Simulation summary

Crystal & Symmetry & Case & Method & Remark & Result & measured \\
\hline
monoclinic RbInTe$_{2}$ & C2/c & - & HSE06 & - & computed least direct gap 2.21 eV; computed band gap with spin-orbit coupling 1.94 eV & - \\
As6S5 & P1 & - & r²SCAN & - & electronic permittivity by r2SCAN 6.10 & - \\
Sr5Pt4Sb4Cl2 & R-3m & - & r2SCAN+rVV10 & - & density 7.26 g/cm³; energy above competing phases 42 meV/atom; cohesive energy 4.60 eV/atom; states at Fermi level 0.42 per eV per atom & - \\
Pr3SmPd2Sn2O14 & C2/m & - & r²SCAN & - & volume 13.2 Å³/atom & - \\
orthorhombic TiFeSb & Pnma & (100) face & r²SCAN & - & surface energy 1.16 J/m2 & - \\
Zr6ZnSb2 & P-62m & - & r²SCAN & - & magnetic moment 0.00 μB/atom & - \\
rhombohedral diindium selenide (In$_{2}$Se) & R$\bar{3}$m & - & r2SCAN+rVV10 & - & density 6.43 g/cm³; cohesive energy 3.02 eV/atom; states at Fermi level 0.32 per eV per atom & In2Se (phase not stated): density = 6.17 g/cm³ \\
cubic Sc$_{2}$MnRh & Fm$\bar{3}$m & H in an interstitial position (H$_\text{i}$) & r²SCAN & in a cell of 16 atoms & binding energy of one added H atom 0.37 eV; volume that one added H atom takes up 2.0 Å³ & - \\